Formula  Space group  Functional  Result
SnHg2Cd2S5  Imm2  HSE06 hybrid DFT  ΔE_f -0.41 eV atom⁻¹
SrCa3Zn2  P4mm, no. 99  PBEsol+U+SOC  calculated bandgap energy 0.00 eV